Mo-Ir-Co compound MoIrCo₆ (P4/mmm) by LDA (VWN) -> density of states within about 0.2 eV of the Fermi level 1.457 states/eV per atom, spin polarisation near the Fermi level 14.76 %, largest spin moment on one atom 0.953 μB
Nb3Te2 (I4/mmm) by r2SCAN+D3(BJ) -> density of states within about 0.2 eV of the Fermi level 0.458 states/eV per atom
BaMgF2 (R-3m) by MS-B86bl -> density of states within about 0.2 eV of the Fermi level 0.107 states/eV per atom
lithium hexafluoromolybdate(IV) (P312) by LDA -> density of states within about 0.2 eV of the Fermi level 0.857 states/eV per atom, spin polarisation near the Fermi level 100 %, largest spin moment on one atom 1.616 μB
Hf5FeZn4 (P4/mmm) by PBEsol -> density of states within about 0.2 eV of the Fermi level 0.434 states/eV per atom, spin polarisation near the Fermi level 16.83 %, largest spin moment on one atom 0.853 μB, magnetocrystalline anisotropy (positive for an easy axis) 0.017 meV/atom, magnetocrystalline anisotropy per volume (positive for an easy axis) 0.159 MJ/m³, orbital moment of the most magnetic element 0.034 μB
Nb-Ir-Co compound NbIrCo (P6₃/mmc) by r2SCAN+rVV10 -> density of states within about 0.2 eV of the Fermi level 0.722 states/eV per atom
lutetium scandium oxide Lu₂ScO₂ (I4/mmm) by HSEsol -> density of states within about 0.2 eV of the Fermi level 0.559 states/eV per atom
iridium by SCAN -> density of states within about 0.2 eV of the Fermi level 0.768 states/eV per atom, mean Fermi velocity 9.015 10⁵ m/s
Cr4Mo (R-3m) by HSE06 -> density of states within about 0.2 eV of the Fermi level 0.449 states/eV per atom
strontium ruthenium germanide SrRu₂Ge₂ (I4/mmm) by HSE06 -> density of states within about 0.2 eV of the Fermi level 0.259 states/eV per atom
Mn-Tl-Al compound Mn₅Tl₂Al (I4/mmm) by PBEsol (remark: not the ground state) -> density of states within about 0.2 eV of the Fermi level 0.821 states/eV per atom, spin polarisation near the Fermi level 1.04 %, shear modulus (Hill average) 51.72 GPa, Young's modulus (Hill average) 135.3 GPa, elastic constant C11 188.4 GPa, elastic constant C12 100.7 GPa
Mg-Ag-Pd-Al compound Mg₂Ag₃PdAl₄ (P1) by PBEsol -> density of states within about 0.2 eV of the Fermi level 0.279 states/eV per atom
Fe-Ti-Ga compound FeTi₂Ga₂ (P4/mbm) by MS-PBEl -> density of states within about 0.2 eV of the Fermi level 0.571 states/eV per atom, spin polarisation near the Fermi level 6.30 %, largest spin moment on one atom 2.222 μB
La-Pt-Ga compound LaPt₂Ga (P6₃/mmc) by BLYP (remark: doubtful) -> density of states within about 0.2 eV of the Fermi level 0.493 states/eV per atom
Ti-W-Al compound TiW₂Al₆ (C222) by PBEsol -> density of states within about 0.2 eV of the Fermi level 0.788 states/eV per atom
MnRhNi6 (Fmmm) by GAM -> density of states within about 0.2 eV of the Fermi level 1.148 states/eV per atom, spin polarisation near the Fermi level -68.09 %, largest spin moment on one atom 3.618 μB
thallium tungsten bromide Tl₂WBr₆ (Fm3̄m), (111) biaxial strain, ε∥ = -3%, ε⊥ = 0 by HSE06 (remark: doubtful: the cells may be in different spin or electronic states, so their differences needn't come from the stated change) -> density of states within about 0.2 eV of the Fermi level 0.814 states/eV per atom, energy relative to the unstrained cell 4.398 meV/atom, mean in-plane stress, positive in tension -1.598 GPa
In₃P₂As (Immm) by mBEEF -> density of states within about 0.2 eV of the Fermi level 0.511 states/eV per atom
titanium gallium oxide TiGaO₃ (R3c) by PBEsol -> density of states within about 0.2 eV of the Fermi level 0.567 states/eV per atom, spin polarisation near the Fermi level 96.58 %, largest spin moment on one atom 0.842 μB
cobalt platinum ruthenium silicide CoPtRu₂Si₅ (P3m1) by HSE06 -> density of states within about 0.2 eV of the Fermi level 0.249 states/eV per atom
Ni3AlGa2 (P4/mmm), at 2.5 GPa by r2SCAN -> density of states within about 0.2 eV of the Fermi level 0.413 states/eV per atom
Y-Co-Zn compound Y₄Co₃Zn (Pmm2), -0.5% (010) biaxial strain by PBEsol -> density of states within about 0.2 eV of the Fermi level 1.057 states/eV per atom, spin polarisation near the Fermi level -22.85 %, largest spin moment on one atom 0.745 μB, energy relative to the unstrained cell 0.271 meV/atom, mean in-plane stress, positive in tension -0.341 GPa
niobium nickel silicide NbNiSi₃ (Cmmm) by PBEsol -> density of states within about 0.2 eV of the Fermi level 0.500 states/eV per atom
Mg-Sn compound Mg₇Sn (Fm3̄m) by SOGGA11 -> density of states within about 0.2 eV of the Fermi level 0.413 states/eV per atom